First-principles data

Compound & Space group & System & Method & Remark & Result \\
\hline
Ti3VN4 & Pm-3m, No. 221 & - & LDA & - & net spin moment 0.00 Bohr magnetons per atom \\
Mg2Pt5Au & Pbam & neutral Pt vacancy (site 2 of 3), 32-atom cell, from the pure elements & LDA & doubtful: it includes the strain energy of another functional's geometry & ΔEf 2.06 eV \\
(110)-oriented Zr5C2N3 surface & I4/mmm, No. 139 & 4.6 Å thick & LDA & - & density of states within about 0.2 eV of the Fermi energy 0.449 states/eV per atom \\
Cs6Li9S2Br13 & Cm, No. 8 & near pair & r2SCAN & - & energy change ΔE on forming the pair from isolated defects -2.097 eV \\